At the ωB97M-V with measured sublimation enthalpies level, the reaction MoF5(g) + 5 SiH(CH3)3(g) → Mo(s) + 5 SiF(CH3)3(g) + 5/2 H2(g) (remark: this method missed its lab check) shows a reaction enthalpy at 298 K of -7.94 eV.
At the ωB97M-V with measured sublimation enthalpies level, the reaction RuO4(g) + 4 CO(g) → Ru(s) + 4 CO2(g) (remark: this method missed its lab check) shows a reaction enthalpy at 298 K of -11.37 eV.